gas-phase dissociative ionization e⁻ + Ti(NMe2)(OH)2 → Ti(OH)2 + NMe2⁺ (rearranged) + 2 e⁻ / PBE0-D3(BJ)//ωB97X-D3(BJ) (remark: not checked against measurements) / thermochemical threshold at 0 K 9.32 eV
α-cristobalite SiO2(101) surface with 4.9 single silanol groups/nm², reaction O-Ge(OEt)3* + NH3 → O-Ge(NH2)(OEt)2* + EtOH (co-reactant's ligand exchange; following O-H* + Ge(OEt)4 → O-Ge(OEt)3* + EtOH; the grafted Ge is bonded to one O of the surface), 1.63 nm² cell / r2SCAN+rVV10 / zero-point energy correction to the activation barrier from the adsorbed state -0.05 eV / zero-point energy correction to the transition-state energy relative to the separated reactants 0.06 eV / change in zero-point energy upon adsorption, before any reaction 0.11 eV / ZPE contribution to ΔE_rxn (separated products relative to separated reactants) 0.03 eV